First-principles data

formula & system & functional & remark & result \\
\hline
gaseous BCl2(SH) & - & PBE0-D3(BJ) & - & dipole moment 1.18 D; HOMO energy -8.37 eV; computed HOMO-LUMO gap 6.94 eV; zero-point energy 43.5 kJ/mol; standard entropy at 298 K 311 J/(mol K); harmonic wavenumber of the strongest infrared band 977 cm-1 \\
*OCHNCHC(O)O → *OCHNCHCO + *O over Cu(111) & - & harmonic transition-state theory on RPBE//rev-vdW-DF2 & - & log10 of the forward rate constant in s⁻¹ (200 °C) 4.7; log10 of the forward rate constant in s⁻¹ (300 °C) 6.2; log10 of the forward rate constant in s⁻¹ (400 °C) 7.3; log10 of the backward rate constant in s⁻¹ (300 °C, per site at unit coverages) 11.7 \\
isolated slab with 5 metal-atom layers built from bulk ferroelectric Pca21 Hf$_{0.5}$Zr$_{0.5}$O$_2$ in the (111) orientation & alternating hafnium and zirconium planes, polar along c, oxygen atoms added in peroxide form, 1 for every 45 Å² of each face & r2SCAN+rVV10 & not checked against measurements & change from the bulk in the spacing between cation layers 1 and 2 (counted from the polarization's positive face) 1.3 %; change from the bulk in the spacing between cation layers 2 and 3 (counted from the polarization's positive face) 0.5 %; change from the bulk in the spacing between cation layers 3 and 4 (counted from the polarization's positive face) 0.5 %; change from the bulk in the spacing between cation layers 4 and 5 (counted from the polarization's positive face) 0.8 % \\
the reaction BCl2* → BCl* + Cl* on Ir(111) & - & rev-vdW-DF2 & not checked against measurements & reaction energy (each species adsorbed separately) -0.73 eV \\